Compound & Case & Method & Remark & Result \\
\hline
a-InGaZnO$_{4}$ obtained at a quenching rate of 3 K ps⁻¹ & O atom (bonded to 2 In and 1 Ga at 1.91 to 2.18 Å), quenched sample no. 7, free of defects & r²SCAN with semicore states & such values missed their lab check; a learned potential made the glass; the sign means little, as η is near 1 & quadrupole coupling C_Q of ¹⁷O -3.91 MHz \\
amorphous In-Ga-Zn oxide (In:Ga:Zn = 4:2:3) & O atom (bonded to 2 In and 1 Zn at 1.87 to 2.14 Å), defect-free, quenched sample 3 & r2SCAN & such values missed their lab check; a learned potential made the glass & quadrupole coupling C_Q of ¹⁷O 5.54 MHz; field-gradient asymmetry η 0.31 \\